Simulation summary

ReTeSe (P-1) | r²SCAN | E_f: -0.30 eV atom⁻¹
Na3POS3 (Cmc21) | r²SCAN | density ρ: 2.17 g/cm^3 | E_compound − E_competing phases: -11 meV atom⁻¹ | crystal binding energy relative to isolated atoms: 3.70 eV atom⁻¹
ordered Cd₀.₈₇₅Zn₀.₁₂₅Te (F4̄3m), Ag at the Zn position | the study of a defect (r2SCAN+rVV10, along one configuration coordinate) | defect luminescence FWHM at room temperature: 0.13 eV
Ga1 Ir1 Th1 (P6̄2m) | GGA-PBEsol | elastic shear modulus: 52 GPa | Young's modulus: 139 GPa